At the HSE06 on r2SCAN geometries level, (111) cleavage through a layer of substitutional In on Si sites in Si (No. 227) (In areal density 1.95 nm⁻², i.e. 1 per 4 in-plane primitive cells, uncharged cell, interlayer spacing 2.36 Å at the cut) (remark: not checked against measurements; may depend on the slab's thickness; less certain, as the guest may lift the face's reconstruction) shows a change in the relaxed work of separation per In atom (its segregation energy from the crystal to the new surface, negative if it embrittles) of -1.81 eV, a relative change in the relaxed work of separation (from the pure crystal's) of -18.5 % and a relaxed work of separation (both faces together) of 2.49 J/m².
According to r2SCAN, (10-10) cleavage through a layer of substitutional In on Al sites in AlN (No. 186) (wurtzite phase, In areal density 1.62 nm⁻², i.e. 1 per 4 in-plane primitive cells, no net charge, cleavage between atomic layers separated by 1.79 Å, mixed Al/N termination on each side) (remark: not checked against measurements; may depend on the slab's thickness) has a change in the relaxed work of separation per In atom (its segregation energy from the crystal to the new surface, negative if it embrittles) of -0.66 eV, a relative change in the relaxed work of separation (from the pure crystal's) of -3.5 % and a relaxed work of separation (both faces together) of 4.67 J/m².